Computed values

- trigonal Ba₃OS₂ in #164, P3m1 site ordering, fraction of unlike pairs = 33%: HSE06 energy relative to the P-3m1 order with 33% unlike pairs 0.000 meV/atom
- BaSn2Te3 in P-3m1, P-3m1 order with 17% unlike pairs: PBEsol energy relative to the P-3m1 order with 33% unlike pairs -12.65 meV/atom
- trigonal Pb₃S₂Te in #164, P-3m1 site ordering, fraction of unlike pairs = 17%: B1WC (remark: doubtful: it includes the strain energy of another functional's geometry) energy relative to the P-3m1 order with 33% unlike pairs -0.310 meV/atom
- trigonal Ba₂PbS₃ in #164, P-3m1 site ordering, fraction of unlike pairs = 17%: r²SCAN energy relative to the P-3m1 order with 33% unlike pairs 0.502 meV/atom